DFT results

DFT-PBEsol gives C interstitial at the 60° 1/2⟨110⟩ dislocation in elemental rhodium (space group Fm-3m, no. 225) (b = 1/2⟨110⟩, line direction ⟨110⟩, slip plane (111), defect spacing of 8.0 Å along the line) a C nearest-neighbour distance in bulk of 1.99 Å and a q_Löwdin(C), bulk of -0.59 e.
DFT (r2SCAN) predicts that C on Si's site at the perfect screw dislocation in Si (space group Fd-3m) (Burgers vector 1/2⟨110⟩, line along ⟨110⟩, core structure: glide set, reconstructed with a double period, one defect per 15.4 Å of line) has a d_min(C–X) in bulk, X = any neighboring atom, charge state 0 of 2.01 Å, a net charge on the carbon atom from Löwdin population analysis, for the bulk defect with total charge 0 of -0.77 e and a ΔV_rel (bulk, q = 0) of -25.1 Å3.
DFT (r2SCAN) predicts that C_In substitutional defect at a 30° Shockley partial with P core in indium monophosphide (space group F-43m, no. 216) (Burgers vector 1/6⟨112⟩, line along ⟨110⟩, glide plane (111), core structure: glide set, with its core atoms paired along the line, one defect per 16.7 Å of line) has a distance between C and its closest neighboring atom at the core, charge 0 of 1.82 Å, a Löwdin Q(C), core site, charge state 0 of -0.52 e, a Hirshfeld moment on the C atom at the dislocation core (q = 0) of 0.41 μ_B, a core-centre distance of the minimum-energy site, charge 0 of 2.9 Å and a percentage excess in Voronoi volume, in the pristine core, at its preferred site in charge state 0 of 1.2 %.
DFT-PBEsol gives carbon interstitial at an edge dislocation with Burgers vector b = 1/2⟨110⟩ in iridium (space group Fm-3m, no. 225) (b = 1/2⟨110⟩, line direction ⟨112⟩, slip plane (111), defect spacing of 9.4 Å along the line) a C nearest-neighbour distance at the dislocation core of 1.98 Å, a Löwdin atomic charge of C at the dislocation core of -0.66 e, a distance from the dislocation core center to the most stable site of 3.6 Å and a percentage excess in Voronoi volume at its preferred site in the pristine core of 6.4 %.
DFT-PBEsol predicts that C_i at the pure screw dislocation, b = (1/2)⟨111⟩, in wolfram (space group Im-3m, no. 229) (Burgers vector b = 1/2⟨111⟩, ξ = ⟨111⟩, linear defect density of 1 per 8.2 Å) has a C nearest-neighbour distance at the dislocation core of 2.11 Å, a Löwdin atomic charge of C at the dislocation core of -0.72 e, a distance from the dislocation core center to the most stable site of 1.4 Å and a percentage excess in Voronoi volume at its preferred site in the pristine core of 2.8 %.
DFT-PBEsol predicts that carbon interstitial at an edge dislocation with Burgers vector b = 1/2⟨110⟩ in copper (space group Fm-3m, no. 225) (b = 1/2⟨110⟩, line direction ⟨112⟩, slip plane (111), defect spacing of 8.7 Å along the line) has a C nearest-neighbour distance in bulk of 1.9 Å and a q_Löwdin(C), bulk of -1.38 e.
DFT (r2SCAN) gives C substituting for As at an undissociated screw dislocation in gallium monoarsenide (space group F-43m, no. 216) (Burgers vector 1/2⟨110⟩, line along ⟨110⟩, core structure: glide set, reconstructed with a double period, one defect per 16.0 Å of line) a d_min(C–X) in bulk, X = any neighboring atom, charge state -1 of 2.04 Å and a net charge on the carbon atom from Löwdin population analysis, for the bulk defect with total charge -1 of -0.75 e.